{"formula": "Cr8AlIn", "sg": "P-1", "xc": "r²SCAN", "remark": "not the ground state; doubtful", "mean In–neighbor distance (14 nearest neighbors) [Å]": 2.740}